DFT results

At the r2SCAN+SOC level, the (11-20) surface of Ca2BiS (R-3m) (8.0 Å film) shows a surface formation energy of 0.72 J/m2.
At the PET-OMat-S (machine-learned potential) level, a (110)-oriented Rb2AgRhCl6 surface (Fm-3m, No. 225) (7.0 Å film) shows a surface formation energy of 0.20 J/m2.
According to PET-OMAD-S (machine-learned potential), a (100)-oriented Ta2Nb4CN5 surface (C2/m, No. 12) (5.6 Å film) has a surface formation energy of 2.29 J/m2.
At the HSE06 level, a (001)-oriented Zn2NI surface (Pnma, No. 62) (11.8 Å film) shows a surface formation energy of 0.72 J/m2.
At the LDA level, a (10-11)-oriented Ag2Cu2In surface (R-3m, No. 166) (5.0 Å film) (remark: doubtful: it includes the strain energy of another functional's geometry) shows a surface formation energy of 1.11 J/m2.
At the MACE-MPA-0 (machine-learned potential) level, a (110)-oriented PtPd8As2 surface (C2/m, No. 12) (11.5 Å film) shows a surface formation energy of 1.25 J/m2.
According to WC, the (110) surface of Ti2MnIn (P4/mmm) (6.4 Å film) (remark: doubtful: it includes the strain energy of another functional's geometry) has a surface formation energy of 1.97 J/m2.
At the PBEsol level, a (010)-oriented Cu2HgSiS3Se surface (Cm, No. 8) (3.9 Å film) shows a surface formation energy of 0.45 J/m2.